the gas-phase dissociative ionization e⁻ + TeHI → TeI⁺ + H + 2 e⁻ / B2GP-PLYP-D3(BJ)//ωB97X-D3(BJ) (remark: not checked against measurements) / thermochemical threshold energy at 0 K: 10.76 eV
the gas-phase dissociative ionization e⁻ + dioxane → C4H7O2⁺ (SMILES [CH]1COCCO1) + H + 2 e⁻, parent molecule: 1,4-dioxane / r2SCAN-D4//ωB97X-D3(BJ) / thermochemical threshold energy at 0 K: 10.37 eV
gas-phase dissociative ionization e⁻ + MoO2Cl2(py) → MoO2Cl(py) + Cl⁺ + 2 e⁻, py: pyridine / r2SCAN-D4//ωB97X-D3(BJ) (remark: not checked against measurements) / thermochemical threshold energy at 0 K: 16.48 eV
gas-phase negative-ion formation process CoF + e⁻ → F⁻ + Co / PBE0-D3(BJ)//ωB97X-D3(BJ) (remark: not checked against measurements; a ground state's spin is unsure) / thermochemical threshold energy at 0 K: 1.31 eV
gas-phase electron-impact dissociative ionization e + ReBr2 → ReBr⁺ + Br + 2e / PBE0-D3(BJ)//ωB97X-D3(BJ) (remark: not checked against measurements) / thermochemical threshold energy at 0 K: 11.71 eV
the gas-phase dissociative electron attachment e⁻ + BiMe3 → BiMe2⁻ + CH3 / PBE0-D3(BJ)//ωB97X-D3(BJ) (remark: not checked against measurements) / thermochemical threshold energy at 0 K: 1.30 eV
gas-phase dissociative electron attachment e⁻ + CuCl(PMe3) → Cu(PMe3)⁻ (as loosely held pieces) + Cl / PBE0-D3(BJ)//ωB97X-D3(BJ) (remark: not checked against measurements) / thermochemical threshold energy at 0 K: 4.57 eV
gas-phase ion-pair formation e⁻ + Zr(OMe)4(NH3) → Zr(OMe)4⁻ + NH3⁺ + e⁻ / B2GP-PLYP-D3(BJ)//ωB97X-D3(BJ) (remark: not checked against measurements) / thermochemical threshold energy at 0 K: 11.21 eV
gas-phase ion-pair formation e⁻ + GaMeCl → GaCl⁻ + CH3⁺ + e⁻ / B2GP-PLYP-D3(BJ)//ωB97X-D3(BJ) (remark: not checked against measurements) / thermochemical threshold energy at 0 K: 10.43 eV
gas-phase dissociative ionization e⁻ + TaCl(OEt) → Ta(OEt) + Cl⁺ + 2 e⁻ / PBE0-D3(BJ)//ωB97X-D3(BJ) (remark: not checked against measurements; a ground state's spin is unsure) / thermochemical threshold energy at 0 K: 18.40 eV
dissociative electron attachment to gas-phase SnCl3(NH2) yielding SnCl2(NH2)⁻ + Cl / PBE0-D3(BJ)//ωB97X-D3(BJ) (remark: not checked against measurements) / thermochemical threshold energy at 0 K: 0.23 eV
gas-phase ion-pair formation e⁻ + AlMe(iBu) → AlMe⁺ + iBu⁻ + e⁻ / CCSD(T)//ωB97X-D3(BJ) (remark: not checked against measurements) / thermochemical threshold energy at 0 K: 9.42 eV
the gas-phase dissociative electron attachment e⁻ + Al(vinyl)Cl2 → AlCl2⁻ + C2H3 / r2SCAN-D4//ωB97X-D3(BJ) (remark: not checked against measurements) / thermochemical threshold energy at 0 K: 1.54 eV
gas-phase dissociative ionization e⁻ + AlEt2 → AlEt + C2H5⁺ + 2 e⁻ / PBE0-D3(BJ)//ωB97X-D3(BJ) (remark: not checked against measurements) / thermochemical threshold energy at 0 K: 9.90 eV
gas-phase dissociative ionization e⁻ + InMeI2 → InMeI⁺ + I + 2 e⁻ / r2SCAN-D4//ωB97X-D3(BJ) (remark: not checked against measurements) / thermochemical threshold energy at 0 K: 9.53 eV
the gas-phase dissociative electron attachment e⁻ + HfEt(NMe2)3 → HfEt(NMe2)2⁻ + NMe2 / r2SCAN-D4//ωB97X-D3(BJ) (remark: not checked against measurements) / thermochemical threshold energy at 0 K: 3.81 eV
gas-phase ion-pair formation e⁻ + Hf(NMe2)2(OH) → Hf(NMe2)(OH)⁺ + NMe2⁻ + e⁻ / r2SCAN-D4//ωB97X-D3(BJ) (remark: not checked against measurements) / thermochemical threshold energy at 0 K: 9.26 eV
gas-phase dissociative electron attachment e⁻ + Rh(cod) → Rh⁻ + cod, cod: 1,5-cyclooctadiene / ωB97M-V//ωB97X-D3(BJ) (remark: not checked against measurements; an atom's spin-orbit lowering may be too small) / thermochemical threshold energy at 0 K: 1.74 eV
the gas-phase ion-pair formation e⁻ + SiClBr2 → SiClBr⁺ + Br⁻ + e⁻ / B2GP-PLYP-D3(BJ)//ωB97X-D3(BJ) (remark: not checked against measurements) / thermochemical threshold energy at 0 K: 8.26 eV
gas-phase dissociative electron attachment e⁻ + AcOEt → OAc + C2H5⁻, parent molecule: ethyl acetate / ωB97M-V//ωB97X-D3(BJ) (remark: not checked against measurements) / thermochemical threshold energy at 0 K: 4.07 eV
the gas-phase ion-pair formation e⁻ + AlH2(OtBu) → AlH2⁻ + OtBu⁺ (rearranged) + e⁻ / PBE0-D3(BJ)//ωB97X-D3(BJ) (remark: not checked against measurements) / thermochemical threshold energy at 0 K: 9.65 eV
gas-phase electron-impact dissociative ionization e + S2Cl2 → SSCl⁺ + Cl + 2e, parent molecule: disulfur dichloride / ωB97M-V//ωB97X-D3(BJ) (remark: not checked against measurements) / thermochemical threshold energy at 0 K: 11.28 eV
gas-phase dissociative ionization e⁻ + InMe2Br → InMe2 + Br⁺ + 2 e⁻ / r2SCAN-D4//ωB97X-D3(BJ) (remark: not checked against measurements) / thermochemical threshold energy at 0 K: 15.61 eV
the gas-phase ion-pair formation e⁻ + Ge(vinyl) → Ge⁺ + C2H3⁻ + e⁻ / B2GP-PLYP-D3(BJ)//ωB97X-D3(BJ) (remark: not checked against measurements) / thermochemical threshold energy at 0 K: 10.18 eV
dissociative electron attachment to gas-phase AsClBr yielding AsBr⁻ + Cl / ωB97M-V//ωB97X-D3(BJ) (remark: not checked against measurements) / thermochemical threshold energy at 0 K: 1.74 eV
the gas-phase ion-pair formation e⁻ + SbPhCl2 → SbPhCl⁺ + Cl⁻ + e⁻ / ωB97M-V//ωB97X-D3(BJ) (remark: not checked against measurements) / thermochemical threshold energy at 0 K: 7.22 eV
the gas-phase ion-pair formation e⁻ + ZrBr3 → ZrBr2⁺ + Br⁻ + e⁻ / PBE0-D3(BJ)//ωB97X-D3(BJ) (remark: not checked against measurements) / thermochemical threshold energy at 0 K: 8.40 eV
gas-phase dissociative ionization e⁻ + HiPr-fmd → CH3CHNHCHNCH(CH3)2⁺ + CH3 + 2 e⁻, parent molecule: N,N'-diisopropylformamidine / PBE0-D3(BJ)//ωB97X-D3(BJ) / thermochemical threshold energy at 0 K: 9.14 eV
dissociative electron attachment to gas-phase ZnHBr yielding ZnH⁻ + Br / PBE0-D3(BJ)//ωB97X-D3(BJ) (remark: not checked against measurements) / thermochemical threshold energy at 0 K: 3.26 eV
gas-phase dissociative ionization e⁻ + MoMeF3 → MoF3⁺ + CH3 + 2 e⁻ / ωB97M-V//ωB97X-D3(BJ) (remark: not checked against measurements) / thermochemical threshold energy at 0 K: 11.79 eV
gas-phase dissociative ionization e⁻ + SnMeI3 → SnI3 + CH3⁺ + 2 e⁻ / PBE0-D3(BJ)//ωB97X-D3(BJ) (remark: not checked against measurements) / thermochemical threshold energy at 0 K: 12.50 eV
capture of a free electron by vapor-phase GeH2(OH) with dissociation to GeH2⁻ + OH / ωB97M-V//ωB97X-D3(BJ) (remark: not checked against measurements) / thermochemical threshold energy at 0 K: 2.06 eV